Calculated properties

DFT (r2SCAN) predicts that PdAu4Ag5 (No. 123) has a lattice parameter along the a axis of 2.877 Å and a length of lattice vector c of 20.65 Å.
PET-OMat-S (machine-learned potential) predicts that Cs4KCuBi2 (No. 166) has an average volume per atom of 48 A^3/atom.
r²SCAN+SOC gives Sc incorporated on the Nb sublattice in TaNb2C2 (No. 166) (1 out of 14) (remark: doubtful: it includes the strain energy of another functional's geometry) a substitution energy E_sub of -0.3 eV.
DFT (r2SCAN) gives a neutral native Sc interstitial in Ca4Y3ScTe8 (No. 166) (32-atom supercell) a maximum change in position of a host atom of 1.327 Å.
DFT (PBEsol) predicts that Ag2In2SO3 (No. 6) has a density ρ of 6.995 g/cc, a mean nearest-neighbour distance of 2.194 Å, a lattice parameter along the a axis of 5.820 Å, a unit-cell parameter b of 3.414 Å, a length of lattice vector c of 6.673 Å and an interaxial angle β in the conventional cell of 109.8 °.
DFT (PBEsol) predicts that WTa2Ru5 (No. 42) has a bulk modulus K of 292 GPa.
hybrid DFT (HSE06) predicts that Ag2CuTaTe4 (No. 111) has a me* of 1.02 m_e.
hybrid DFT (HSE06) gives Y3Ni2Si2 (Immm) a calculated Eg of 0.0 eV.
MS0 gives I incorporated on the Se sublattice in AuGaSe2 (No. 84) (1 out of 16) a total magnetic moment per cell of 1 μ_B and a largest single-site spin moment (m_max) of 0.155 μ_B.
DFT (r2SCAN) gives Sr2Pd4As3(100) surface (No. 119) (thickness t = 4.3 Å) an E_vac − EF of 3.8 eV.
AM05 predicts that P incorporated on the Se sublattice (5-fold site) in SrYAgSe3 (No. 63) (1 out of 18) has a calculated maximum gap around the Fermi energy of 1.256 eV and a calculated energy gap between occupied and unoccupied states of 0.000 eV.
hybrid DFT (HSE06) predicts that V5Al3(100) surface (No. 119) (thickness t = 7.4 Å) has a calculated Eg of 0.0 eV.
DFT (r2SCAN) predicts that InCu3O2 (No. 64) has a VRH shear modulus G of 7.00 GPa, a Young's modulus (Voigt–Reuss–Hill average) of 20.20 GPa, a Poisson's ratio (Hill) of 0.443, a vL (polycrystal) of 3.402 km/s, a transverse acoustic velocity vT in polycrystalline form of 1.090 km/s and a θD^el of 147.1 K.
BLYP predicts that BaTa2O6(11-20) surface (No. 162) (thickness t = 5.3 Å) has a CBM depth below vacuum of 1.5 eV.
MACE-MPA-0 (machine-learned potential) predicts that CsPbCl2Br (No. 127) has an elastic stiffness constant C44 of 6.63 GPa, a Poisson's ratio (Hill) of 0.280, a vL (polycrystal) of 2.622 km/s, a transverse acoustic velocity vT in polycrystalline form of 1.448 km/s and a θD^el of 142.6 K.
N12-SX gives Cs2MgCl4 (No. 139) a calculated direct band gap of 6.463 eV.
SevenNet-0 (machine-learned potential) predicts that Ru4IrNiAl4 (No. 99) has a VRH shear modulus G of 56.51 GPa, a Young's modulus (Voigt–Reuss–Hill average) of 155.2 GPa, an elastic stiffness constant C11 of 232.4 GPa, an elastic stiffness constant C12 of 169.1 GPa, an elastic stiffness constant C13 of 191.5 GPa and an elastic stiffness constant C33 of 316.6 GPa.
WC gives a sheet of WSTe (No. 160) (2-layer) a calculated direct band gap of 1.604 eV.
DD-RSH-CAM gives a neutral vacancy on the S sublattice (next to 3 Mg and 1 Zn) in MgCd2ZnS4 (No. 160) (32-atom supercell) a calculated maximum gap around the Fermi energy of 2.545 eV and a calculated energy gap between occupied and unoccupied states of 2.545 eV.
DFT (PBEsol) predicts that Ba2LaAg6 (No. 191) has an elastic stiffness constant C33 of 42.93 GPa, an elastic stiffness constant C44 of 19.03 GPa, a Poisson's ratio (Hill) of 0.335, a vL (polycrystal) of 3.020 km/s, a transverse acoustic velocity vT in polycrystalline form of 1.504 km/s and a θD^el of 168.8 K.
MS-B86bl predicts that a (010) film of Cs2Se (thickness of about 10 Å, with substitution of the outermost Cs by K) has an ionization potential (IP) of 3.0 eV.
hybrid DFT (HSE06) predicts that V5Cr4(110) surface (No. 139) (thickness t = 18.4 Å) (remark: doubtful: it includes the strain energy of another functional's geometry) has an E_surf of 3.1 J/m^2.
DFT (r2SCAN) gives a (11-20) film of BaSrCuGe (thickness t ≈ 9 Å (ordered-cell indices), Ca substitution at the outermost Ba sites) a CBM depth below vacuum of 3.0 eV.
r²SCAN+rVV10 gives Cl substituting for Te (next to 3 As) in Ge2As2Te5 (P-3m1) (5% Cl) a lattice parameter along the a axis of 4.115 Å, a length of lattice vector c of 16.68 Å, an average nearest-neighbor distance at the 3-coordinate dopant site of 2.904 Å and a volume change per atom of -1.136 %.